Calculated properties

With r²SCAN, we obtain for B2 Cl2 O3 Sn1 [P31m] a mean clamped-ion dielectric constant of 4.710, a directionally averaged long-wavelength refractive index of 2.170 and a linear birefringence (e-ray index minus o-ray index) of -0.069.